Ta(110) (clean surface), surface Ta atom (bonded to 10 Ta, and to O and C of the adsorbate; 0.1 Å above the adsorbate-free surface's top heavy atom) beside intact adsorbed acetylacetone (enol), coverage = 0.81/nm2
functional: RPBE ΔSCF on r²SCAN+rVV10 geometries
remark: its lab check passed, but had no case like this
core-level Ta 4f7/2 binding energy (from the Fermi level, calibrated to one measured line): 22.19 eV
core-level Ta 4f7/2 binding-energy shift (relative to the substrate's own line): 0.63 eV

clean, distorted cubic TaN(100) surface, surface Ta atom (bonded to 5 N, and to Sn of the adsorbate; 0.6 Å below the adsorbate-free surface's top heavy atom) beside reacted SnCl4 (split into Cl2Sn (on Ta) and 2 × Cl (on Ta)), coverage = 0.65/nm2
functional: RPBE ΔSCF on r²SCAN+rVV10 geometries
remark: its lab check passed, but had no case like this; the thin slab distorts; the surface is metastable, as it has a lower form; the slab is probably too thin, so it may be 0.4 eV off; its calibration, in a metal, may not carry over; other products may be lower
core-level Ta 4f7/2 binding energy (from the Fermi level, calibrated to one measured line): 23.33 eV